Simulation summary

With LAK on r2SCAN geometries, we obtain for an O atom (bonded to 2 In and 2 Zn; 3.19 Å from the defect) at interstitial H (charge -1; as H on metal; nearest metals Zn at 1.6 Å, In at 1.9 Å, Ga at 3.4 Å, Zn at 3.5 Å and Zn at 3.5 Å) in a-InGaZnO (In:Ga:Zn = 2:1:2) (remark: such values missed their lab check; a learned potential made the glass; usually not the lowest form at this charge) a quadrupole coupling C_Q of ¹⁷O of 0.99 MHz.
Calculations on the Al_{Si}-B_{Si} associate in 3C-SiC (3C polytype, charge -1, spin 1/2, about Cs symmetry, nucleus: C with 3 Si at 1.85 to 1.86 Å and 1 Al at 1.96 Å, 3.28 Å from the atom with the most spin, mean of 2 alike) with r2SCAN on HSE06 geometries yield a net spin on the atom (in its Voronoi cell) of 0.033 electrons.
Calculations on Mo on In's site next to interstitial F in bixbyite In2O3 in Ia-3 (charge +1, spin 1/2, on the In site with 6 O at a mean 2.19 Å, about C1 symmetry, nucleus: In with 6 O at 2.17 to 2.31 Å, 3.75 Å from the atom with the most spin) with HSE06 hybrid DFT (remark: the isotropic part lacks core polarization) yield an isotropic ¹¹⁵In hyperfine coupling a of 52.3 MHz and an axial ¹¹⁵In hyperfine coupling b (A∥ = a + 2b) of 2.93 MHz.
Calculations on an O atom (bonded to 2 Ga and 2 Zn; 3.05 Å from the defect) at an O vacancy (charge +2; the missing O was bonded to 1 Ga and 3 Zn; nearest metals Zn at 1.7 Å, Ga at 2.3 Å, Ga at 2.6 Å, Zn at 2.8 Å and Zn at 2.8 Å) in a-InGaZnO (In:Ga:Zn = 1:3:6) with LAK on r2SCAN geometries (remark: such values missed their lab check; a learned potential made the glass; includes a lasting rearrangement of the glass; the sign means little, as η is near 1) yield a quadrupole coupling C_Q of ¹⁷O of -1.68 MHz.
Calculations on an F atom (in F5W; bonded to W; F-W 1.88 Å; one of 4 alike) of the adsorbed product of the step S-H* + WF6 → S-WF5* + HF on SH/H-terminated Ge(100)-(2×1) (one of each per dimer, all SH on the same side of the dimer row) (surface coverage 0.78 nm⁻²) with PBEsol ΔSCF on r2SCAN+rVV10 geometries (remark: its lab check passed, but had no case like this; the product may have lower forms; less sure, as electrons probably drifted into a level that the hole pulls down) yield a core-level F 1s binding energy (from the vacuum level of the adsorbate-free surface, calibrated to one measured line) of 690.01 eV.
With HSE06+D3(BJ)//r2SCAN+rVV10, we obtain for the Co cluster of 6 atoms on β-Si3N4(10-10) carrying 4.5 NH2/nm² and 4.5 NH/nm² (best structure from the search, no reaction with the substrate) (remark: the same calculation in r2SCAN+rVV10 missed its lab check; may include a change of the surface itself; an atom lies within the surface) a binding energy per atom against isolated adatoms (positive if bound) of 0.99 eV.
Calculations on inward diffusion of H at the Ru(10-10) surface (the most weakly bound atom of an adsorbed layer of 10.1 H atoms/nm² (7 per cell), with the others left on the surface, from its most stable site up to 2.15 Å deep to that 2.15 to 4.3 Å deep, no tunneling) with r2SCAN+rVV10 + harmonic transition-state theory on rescaled rev-vdW-DF2 geometries and vibrations (remark: not checked against measurements; the saddle leads to a state with another adatom moved) yield a log10 of the rate constant in s⁻¹ (200 °C) of 5.2, a log10 of the rate constant in s⁻¹ (300 °C) of 6.5 and a log10 of the rate constant in s⁻¹ (400 °C) of 7.5.
Calculations on the THF-loss channel leading to YCl3⁻ in gas-phase DEA to YCl3·THF (thf: tetrahydrofuran) with PBE0-D3(BJ)//ωB97X-D3(BJ) (remark: not checked against measurements) yield a thermochemical threshold energy at 0 K of 0.00 eV.
With r2SCAN+rVV10, we obtain for SiMe3(NHSiMe3) adsorbed on bare rutile TiO2(110) (not dissociated, surface concentration 0.87E14 cm-2) a deformation energy of the surface of 0.36 eV, a deformation energy of the adsorbate of 0.55 eV, an interaction energy of the deformed adsorbate and surface of -2.29 eV and a nonlocal dispersion term of the adsorption energy of -0.79 eV.
Calculations on parallel bilayer GaS with AbbA BccB stacking (4 GPa out-of-plane compression, bottom-to-top site notation, anions capitalized) with optB86b-vdW (remark: not checked against measurements) yield a valence band maximum relative to the vacuum above of -5.879 eV and a conduction band minimum relative to the vacuum above of -4.065 eV.
With r2SCAN meta-GGA, we obtain for crystalline germanium (Fd-3m) doped to 1.4×10²¹ cm⁻³ with substitutional beryllium (3.12 atomic percent) (periodic array of neutral dopants, at the undoped r2SCAN lattice, conduction band edge taken at L) (remark: the same calculation in HSE06 missed its lab check) a change from spin-orbit coupling in the optical effective mass (undoped host with as many holes in rigid bands) of 7 %.
Calculations on Al interstitial in a-Ge2As3Se5 (EF halfway between the valence and conduction band edges) with HSE06 on r2SCAN geometries (remark: not checked against measurements; a learned potential made the glass; the guest binds to a flaw of the glass in some cells) yield a most stable charge state of 1 e.
Calculations on Ni(CO)2* dissociation to Ni(CO)* + CO* on Ni2Al3(10-11)-Al with harmonic transition-state theory on rev-vdW-DF2 (remark: this method missed its lab check on barriers) yield a log10 of the forward rate constant in s⁻¹ (200 °C) of 4.0, a log10 of the forward rate constant in s⁻¹ (300 °C) of 5.5, a log10 of the forward rate constant in s⁻¹ (400 °C) of 6.6 and a log10 of the backward rate constant in s⁻¹ (300 °C, per site at unit coverages) of 8.6.
Calculations on the point defect W_{Hf} in HfSiO4 in I41/amd, no. 141 with r2SCAN with HSE06 band edges (remark: such peaks were too low in GaN) yield an emission peak if radiative (hole capture at charge 0) of 2.55 eV.
Calculations on a zero-bias junction of w-Al0.75Y0.25N(0001) with N-terminated ZrN(111) on both sides (8 cation planes across the film, ordered cation sublattice with zigzag chains of the minority species, film's in-plane lattice imposed on NaCl-type ZrN, no domain walls) with r2SCAN+rVV10 (remark: the same calculation in HSE06 missed its lab check; an electrode reconstructed; an interface reacted) yield an electron barrier (interface that the polarization points away from) of 2.77 eV, an electron barrier (interface that the polarization points toward) of 1.92 eV, a hole barrier (interface that the polarization points away from) of 0.56 eV and a hole barrier (interface that the polarization points toward) of 1.40 eV.
With rev-vdW-DF2//r2SCAN+rVV10, we obtain for the ligand transfer F* + SiF2Cl2 → Cl* + SiF3Cl, which hands Cl to a top La atom (originally bonded to 9 F) on LaF3(0001) (1.33 nm² cell) (remark: not checked against measurements; other bonds change too) a reaction energy (from the most strongly bound state found to the separated products) of 0.58 eV.